Computed values

| Formula | Case | Functional | Remark | Result |
|---|---|---|---|---|
| ring-opening reaction of cyclo[C(CH3)(O)CHCHCHCHCH]* to adsorbed CH3C(O)CHCHCHCHCH over Mo(110) | - | RPBE//rev-vdW-DF2 | not checked against measurements | surface reaction energy ΔE, each adsorbate in its own cell -0.41 eV |
| reaction HCl* + O* → OH* + Cl* on Co/Si-terminated CoSi(100) | - | RPBE//rev-vdW-DF2 | not checked against measurements | surface reaction energy ΔE, each adsorbate in its own cell -1.27 eV |
| Si(100)-(2×1), with one F on each dimer atom | etch step (*Si)2(*SiF)Si• + HF(g) → (*Si)2(*SiF)SiF + H(g) (the dangling bond taking F from HF), 1.18 nm² cell | HSE06-D3(BJ)//r2SCAN+rVV10 | not checked against measurements | overall reaction energy, separated reactants to separated products 0.35 eV |
| SiH3SiH2SiH2* → SiH2SiH2* + SiH3* on Si-terminated tetragonal MoSi2(112) | - | rev-vdW-DF2 | not checked against measurements | surface reaction energy ΔE, each adsorbate in its own cell -0.82 eV |